First-principles data

Formula; Theory; Remark; Result
GaAs (110)/CuInS2 (110); r²SCAN+rVV10 with HSE06 band edges; -; "band offset VBM(GaAs) − VBM(CuInS2) 0.594 eV; band offset CBM(GaAs) − CBM(CuInS2) 0.712 eV"
CsO (010)/InP (111)B; r²SCAN+rVV10 with HSE06 band edges; -; "band offset VBM(CsO) − VBM(InP) 0.135 eV; band offset CBM(CsO) − CBM(InP) 1.98 eV"
YOF (0001)/AgCuS (001); r²SCAN+rVV10 with HSE06 band edges; -; "band offset VBM(YOF) − VBM(AgCuS) -2.28 eV; band offset CBM(YOF) − CBM(AgCuS) 3.25 eV"
R-3m NaYS2(10-14) on F-43m BAs(110), fit 3; r²SCAN+rVV10 with HSE06 band edges; -; "band offset VBM(NaYS2) − VBM(BAs) -1.16 eV; band offset CBM(NaYS2) − CBM(BAs) 0.269 eV"
SrHCl (001)/SrTiO3 (100), coincidence cell 4; r²SCAN+rVV10 with HSE06 band edges; -; "band offset VBM(SrHCl) − VBM(SrTiO3) -0.0598 eV; band offset CBM(SrHCl) − CBM(SrTiO3) 1.65 eV"
La2Sn2O7 (100)/SrTiO3 (100); r²SCAN+rVV10 with HSE06 band edges; -; "band offset VBM(La2Sn2O7) − VBM(SrTiO3) -0.559 eV; band offset CBM(La2Sn2O7) − CBM(SrTiO3) 0.547 eV"
Bi2Se3 (0001)/AgInSe2 (110); r²SCAN+rVV10 with HSE06 band edges; -; "band offset VBM(Bi2Se3) − VBM(AgInSe2) 0.0495 eV; band offset CBM(Bi2Se3) − CBM(AgInSe2) -0.612 eV"
LaNbO4 (22-1)/hexagonal CdS (10-10), coincidence cell 2; r²SCAN+rVV10 with HSE06 band edges; -; "band offset VBM(LaNbO4) − VBM(CdS) -1.65 eV; band offset CBM(LaNbO4) − CBM(CdS) 1.42 eV"
Y2GeO5 (20-1)/MoSe2 (0001); r²SCAN+rVV10 with HSE06 band edges; -; "band offset VBM(Y2GeO5) − VBM(MoSe2) -1.88 eV; band offset CBM(Y2GeO5) − CBM(MoSe2) 2.58 eV"
InGaP2 (112) [zincblende (110)]/CuInS2 (110), coincidence cell 2; r²SCAN+rVV10 with HSE06 band edges; -; "band offset VBM(InGaP2) − VBM(CuInS2) 0.182 eV; band offset CBM(InGaP2) − CBM(CuInS2) 0.774 eV"
F-43m GaP(110) on I-42d CuInS2(110); r²SCAN+rVV10 with HSE06 band edges; -; "band offset VBM(GaP) − VBM(CuInS2) 0.0502 eV; band offset CBM(GaP) − CBM(CuInS2) 1.07 eV"
SrBi2O4 (100)/BaSnO3 (110), coincidence cell 3; r²SCAN+rVV10 with HSE06 band edges; -; "band offset VBM(SrBi2O4) − VBM(BaSnO3) 1.59 eV; band offset CBM(SrBi2O4) − CBM(BaSnO3) 2.54 eV"
SnO2 (110)/In2Ge2O7 (010); r²SCAN+rVV10 with HSE06 band edges; -; "band offset VBM(SnO2) − VBM(In2Ge2O7) -0.196 eV; band offset CBM(SnO2) − CBM(In2Ge2O7) -1.22 eV"
Ca2Si (001)/RbNdO2 (10-14); r²SCAN+rVV10 with HSE06 band edges; 4f levels left out; "band offset VBM(Ca2Si) − VBM(RbNdO2) 3.21 eV; band offset CBM(Ca2Si) − CBM(RbNdO2) -0.899 eV"
YTaO4 (010)/YNbO4 (010); r²SCAN+rVV10 with HSE06 band edges; -; "band offset VBM(YTaO4) − VBM(YNbO4) 0.0162 eV; band offset CBM(YTaO4) − CBM(YNbO4) 0.465 eV"
MgF2 (100)/MgO (100); r²SCAN+rVV10 with HSE06 band edges; -; "band offset VBM(MgF2) − VBM(MgO) -4.87 eV; band offset CBM(MgF2) − CBM(MgO) -1.93 eV"